First-principles data

BiS4Tl (space group Ibca), temperature: 900, bands: hse06, carriers: electrons, doping: 19; r2SCAN's bands fitted to HSE06's (with spin-orbit coupling); electronic band gap used (HSE06 hybrid functional, spin-orbit effects included) 0.51 eV